Computed values

Task: estimate the r²SCAN result for cubic NiLu2S4 (Fd-3m, #227) (remark: not the ground state).
Answer: average DOS within approximately ±0.4 eV of the Fermi level 0.474 states/eV per atom, DOS spin polarization near EF -96.65 % and largest single-site spin moment (m_max) 1.411 μ_B

Q: What does EAM (force field) give for tetragonal FePtPdNi (I-4m2, #119)?
A: The volume is 12.9 Å3/atom.

Task: estimate the GGA-PBEsol result for tetragonal Hg2OS (I-42d, #122).
Answer: volume 21.2 Å3/atom

Task: estimate the PET-OMat-S (machine-learned potential) result for trigonal SnAg3Au3In5 (P3m1, #156).
Answer: lowest Γ-point phonon frequency excluding acoustic modes (imaginary reported as negative) 14.25 cm-1

Q: What does rev-vdW-DF2 give for trigonal Hf2ZrSe5Te (P3m1, #156)?
A: The average DOS within approximately ±0.2 eV of the Fermi level is 0.180 states/eV per atom.

Q: What does LDA give for rhombohedral TaWCo3Cu (R3m, #160)?
A: The total magnetic moment per atom is 0.00 μB/atom.

Q: What does r2SCAN+rVV10 give for Ca3Ag2Sn2As4 (P-3m1) (+1% biaxial strain in the (0001) plane, other dimensions held)?
A: The average DOS within approximately ±0.4 eV of the Fermi level is 0.132 states/eV per atom, the E(ε) − E(0) is 2.348 meV per atom and the average in-plane stress (tensile positive) is 1.538 GPa.

Task: estimate the optB88-vdW result for triclinic C9H11ClN2O (P-1, #2) (under an applied pressure of 1.5 GPa).
Answer: calculated direct gap Eg,dir 2.747 eV

Task: estimate the GGA-PBEsol result for monoclinic AuSb3O6 (P2/m, #10).
Answer: volume 14.8 Å3/atom

Task: estimate the r²SCAN result for GaBiO4 (Cmmm).
Answer: volume 11.8 Å3/atom

Task: estimate the rVV10 result for 3R-NbS2.
Answer: average DOS within approximately ±0.2 eV of the Fermi level 0.995 states/eV per atom, average Fermi velocity 2.064 10⁵ m/s, polycrystalline shear modulus in the Voigt-Reuss-Hill approximation 24.88 GPa, isotropic Young's modulus in the Voigt–Reuss–Hill (VRH) scheme 64.28 GPa, elastic stiffness coefficient c11 166.0 GPa and elastic stiffness coefficient c12 62.63 GPa

Q: What does SOGGA give for orthorhombic Zr4N3O (Cmmm, #65)?
A: The formation energy per atom is -2.13 eV/atom.

Task: estimate the GGA-PBEsol result for Ruddlesden-Popper Ba2ZrO4 (I4/mmm) (+1% uniaxial strain along [001]).
Answer: median energy of optical transitions 8.036 eV, E(ε) − E(0) 0.756 meV per atom and stress along the uniaxial loading direction (positive for tension) 1.621 GPa

Task: estimate the SevenNet-l3i5 (machine-learned potential) result for monoclinic EuAuAg (C2/m, #12).
Answer: formation energy per atom -0.55 eV/atom

Task: estimate the EAM (force field) result for hcp Ru (P63/mmc, #194) (sheared by +1.12% between the [1-100] and [0001] axes).
Answer: E(ε) − E(0) 1.055 meV per atom and shearing stress 2.224 GPa

Task: estimate the GGA-PBEsol result for hexagonal Hf4RuAlC2 (P-6m2, #187).
Answer: volume 15.5 Å3/atom

Q: What does GGA-PBEsol give for tetragonal LiZn2ScO4 (I-42m, #121)?
A: The incompressibility is 108 GPa.

Q: What does HSE give for orthorhombic Pb2BeZnSe4 (Pmmm, #47)?
A: The calculated bandgap energy is 0.00 eV.

Q: What does MACE-MPA-0+D3(BJ) (machine-learned potential) give for rhombohedral Mg2Cu3SbO6 (R-3c, #167) (biaxial ε∥ = -2.4%, (10-10) plane)?
A: The E(ε) − E(0) is 12.84 meV per atom and the average in-plane stress (tensile positive) is -7.359 GPa.

Task: estimate the PET-OMAD-S (machine-learned potential) result for orthorhombic Li2TlGaSe4 (Aem2, #39).
Answer: aggregate shear-wave velocity VS 1.653 km/s and θD^el 188.3 K

Q: What does r2SCAN+rVV10+SOC give for monoclinic C6F4I2 (P21/c, #14) (biaxial ε∥ = +1%, (001) plane)?
A: The harmonic mean of the directional hole effective masses is 1.869 m_e.

Experiment gives AlF3 (R-3c) a band gap of 11.0 eV (approximate value).
Task: estimate the PBE0 result for ReO3-type AlF3.
Answer: calculated direct gap Eg,dir 11.60 eV

Task: estimate the rVV10 result for WHf2Se3Te3 (Cm) (at 4 GPa).
Answer: average DOS within approximately ±0.2 eV of the Fermi level 0.471 states/eV per atom, polycrystalline shear modulus in the Voigt-Reuss-Hill approximation 29.22 GPa, isotropic Young's modulus in the Voigt–Reuss–Hill (VRH) scheme 75.44 GPa and Poisson's ratio (Hill) 0.291

Task: estimate the optB88-vdW result for cubic AuPbSb (F-43m, #216).
Answer: lowest Γ-point phonon frequency excluding acoustic modes (imaginary reported as negative) 76.28 cm-1